According to GGA-PBEsol, Sr2PdH4 (space group I4/mmm, No. 139) has an energy of formation of -0.6 eV/atom.
At the HISS level, BaMn2Sn2 (space group I4/mmm, No. 139) (+1.5% shear strain between [100] and [001]) shows a net moment of 0.0 μB/atom.
According to HSE, BaAl2Cd2 (space group I4/mmm, No. 139) has a lowest optical phonon at the zone centre (negative if imaginary) of 46.67 cm⁻¹.
According to WC, CaCu2Ag2 (space group I4/mmm) (remark: doubtful: it includes the strain energy of another functional's geometry) has an energy of formation of -0.1 eV/atom.
According to HSE, MgHg2O3 (space group Immm, No. 71) has a theoretical band gap of 0.0 eV.
According to GGA-PBEsol, zinc silicon arsenide (space group R3m, No. 160) (+1% biaxial strain in the (11-20) plane) has a density of states within about 0.2 eV of the Fermi level of 0.152 states/eV per atom, a mean Fermi velocity of 4.355 10⁵ m/s, an energy relative to the unstrained cell of 1.590 meV/atom and a mean in-plane stress, positive in tension of 1.127 GPa.
According to r²SCAN, CaMnSi2O6 (space group R-3, No. 148) (-3% uniaxial strain along [11-20], other dimensions held) has a net moment of 0.5 μB/atom.
According to PET-OMat-S (machine-learned potential), ordered CdS0.25Se0.75 (space group Pm, No. 6) (+1.6% biaxial strain in the (001) plane) has an energy relative to the unstrained cell of 3.255 meV/atom and a mean in-plane stress, positive in tension of 1.104 GPa.
At the optB88-vdW level, Rb2SrCdCl6 (space group Fm-3m, No. 225) (on the lattice of Cs2SrCdCl6) shows a theoretical smallest direct gap of 3.945 eV.
According to r²SCAN, SrCuGe (space group P63/mmc) has an energy of formation of -0.5 eV/atom.
At the GGA-PBEsol level, RbNiH (space group Cmcm, No. 63) shows a density of states within about 0.2 eV of the Fermi level of 0.365 states/eV per atom, a spin polarisation near the Fermi level of -33.44 %, a shear modulus (Hill average) of 9.07 GPa, a Young's modulus (Hill average) of 23.87 GPa, a largest spin moment on one atom of 0.134 μB and a Poisson's ratio (Hill average) of 0.316.
At the GGA-PBEsol level, CsKZn2P2 (space group P-3m1) shows a volume of 26 Å³/atom.
According to RS-DDH, KIn4I5 (space group I4/m, No. 87) has a theoretical band gap of 2.5 eV.
At the r²SCAN level, CsTl2InCl6 (space group R3, No. 146) (on the lattice of CsK2InCl6) shows a theoretical smallest direct gap of 3.938 eV.
According to HSE, Ca3InO (space group Pm-3m) (at 4 GPa) has a density of states within about 0.2 eV of the Fermi level of 0.537 states/eV per atom.
At the PBEsol+DMFT level, MnW3V8 (space group P-4m2, No. 115) shows a largest lasting moment of a d shell in the paramagnet of 2.309 μB and a largest instantaneous moment of a d shell of 2.975 μB.
At the SG4 level, HfMoGe4 (space group C2/m, No. 12) shows a volume of 16 Å³/atom.
According to r²SCAN, Sr2TaNbF14 (space group Pm, No. 6) (+1.5% biaxial strain in the (001) plane) has a longest distance from Ta to its first shell of neighbours of 2.014 Å and a strain normal to the (001) plane of -1.114 %.
According to HSE, Rb2PbSb2 (space group Ibam, No. 72) has a theoretical smallest direct gap of 0.897 eV.
According to BLYP, FeAgNi (space group I4mm, No. 107) has a density of states within about 0.2 eV of the Fermi level of 0.961 states/eV per atom, a mean Fermi velocity of 3.076 10⁵ m/s, a spin polarisation near the Fermi level of -68.85 % and a largest spin moment on one atom of 2.669 μB.
According to r²SCAN, RbAlIn2I6 (space group R3, No. 146) has a volume of 45 Å³/atom.
According to mBJ, barium telluride (space group P6_3/mmc, No. 194) has a theoretical smallest direct gap of 2.485 eV.
According to GGA-PBEsol, Cu2ZnSnSe2Te2 (space group Fmm2) has a density of states within about 0.2 eV of the Fermi level of 0.116 states/eV per atom, a shear modulus (Hill average) of 23.17 GPa, a Young's modulus (Hill average) of 61.47 GPa, a Poisson's ratio (Hill average) of 0.326, a longitudinal speed of sound in a polycrystal of 3.886 km/s and a transverse speed of sound in a polycrystal of 1.973 km/s.
At the AM05 level, strontium orthogermanate (space group Fddd, No. 70) shows a volume of 16 Å³/atom.